First-principles data

Fe2TeI3 (space group P3m1) / HSE06 / calculated least direct gap 1.50 eV / density 4.59 g/cm³ / energy above competing phases 129 meV/atom
rock-salt barium sulfide (space group Fm-3m) / HSE06 / calculated least direct gap 3.28 eV [experimental value: smallest direct gap 3.94 eV (NaCl structure, 2 K, at X)]
CuZnNiO3 (space group Cmcm) / r2SCAN+U / calculated least direct gap 0.36 eV
BaPdO2 (space group Pnma) / HSE06 / calculated least direct gap 3.44 eV
MgPdV2O6 (space group P-1) / r2SCAN+U / calculated least direct gap 0.94 eV
yttrium orthoferrite (space group R3c) / HSE06 / calculated least direct gap 4.05 eV / calculated band gap with spin-orbit coupling 3.99 eV [experimental value: YFeO3 (Pnma): band gap 2.6 eV (n-type), band gap 2.58 eV (indirect, n-type)]
Ba2AgSb (space group Fm-3m) / HSE06 / calculated least direct gap 0.90 eV
Mg2Si2Te5S (space group P2) / HSE06 / calculated least direct gap 1.75 eV / calculated band gap with spin-orbit coupling 1.70 eV